DFT results

When N on O's site in hexagonal La2O3 in P-3m1 (charge 0, spin 1/2, on the O site with 6 La at a mean 2.73 Å, about D3d symmetry) is calculated with HSE06, the spin population summed over all La atoms is 0.04 electrons, the spin population summed over all N atoms is 0.90 electrons and the spin population summed over all O atoms is 0.06 electrons.